Calculated properties

crystal  case  functional  remark  result
clean Si(001)-(2×1) surface  reaction Ge2H6(g) → Ge2H5* + H* (dissociative adsorption) at the two atoms of one dimer (bare Si and bare Si), in-plane supercell area 2.36 nm²  transition-state theory on HSE06-D3(BJ)//r²SCAN+rVV10  r2SCAN+rVV10 missed its lab check on barriers  log10 of the reaction rate per free site in s⁻¹ from the gas at 1 Torr and 600 °C 4.1; log10 of the reaction rate per free site in s⁻¹ from the gas at 1 Torr and 800 °C 3.6; log10 of the reaction rate per free site in s⁻¹ from the gas at 1 Torr and 1000 °C 3.3; log10 of the rate coefficient in s⁻¹ for crossing the barrier out of the adsorbed state at 400 °C 9.6; log10 of the rate coefficient in s⁻¹ for crossing the barrier out of the adsorbed state at 600 °C 10.1; log10 of the rate coefficient in s⁻¹ for crossing the barrier out of the adsorbed state at 800 °C 10.5
a-SiO2 with 2.1 OSiMe3/nm² and 2.1 OH/nm²  etch step (*O)3Si(OH) + HF(g) → (*O)3SiF + H2O(g) (HF replacing OH), at the silicon atom originally bound to oxygen at 1.60, 1.61, 1.62 and 1.65 Å, with the 1.62 Å bond being cleaved, 1.45 nm² slab model  transition-state theory on HSE06-D3(BJ)//r²SCAN+rVV10 with a ωB97M-V cluster correction  r2SCAN+rVV10 missed its lab check on barriers; one patch of a glass that a learned potential made; one site of one small amorphous model  log10 of the reaction rate per free site in s⁻¹ from the gas phase at 1 Torr and 25 °C -10.1; log10 of the reaction rate per free site in s⁻¹ from the gas phase at 1 Torr and 250 °C -4.8; log10 of the reaction rate per free site in s⁻¹ from the gas phase at 1 Torr and 600 °C -2.0; common logarithm of the rate coefficient in s⁻¹ for crossing the barrier from the adsorbed state at 25 °C -7.1; common logarithm of the rate coefficient in s⁻¹ for crossing the barrier from the adsorbed state at 250 °C 1.1; common logarithm of the rate coefficient in s⁻¹ for crossing the barrier from the adsorbed state at 600 °C 5.5
hydrogen-passivated Si0.5Ge0.5(100)-2×1 surface with a single H bonded to every dimer atom  etch step H2O2(g) → H2O (near the surface, with no covalent bond to it) + O (on the site's neighbour Si and a further Ge), with the surface's Si-Ge parted (the first reaction of H2O2 near the Si-Si back bond of (*Ge)(*GeH)(*Si)SiH), at a site with one Si that starts bonded to Si at 2.36, Si at 2.36, Si at 2.39 and Ge at 2.41 Å, 1.22 nm² cell  transition-state theory on RPBE//r²SCAN+rVV10  r2SCAN+rVV10 missed its lab check on barriers; another bond may react more easily; one random arrangement of the alloy  log10 of the reaction rate per free site in s⁻¹ from the gas phase at 1 Torr and 25 °C -13.4; log10 of the reaction rate per free site in s⁻¹ from the gas phase at 1 Torr and 250 °C -6.4; log10 of the reaction rate per free site in s⁻¹ from the gas phase at 1 Torr and 600 °C -2.5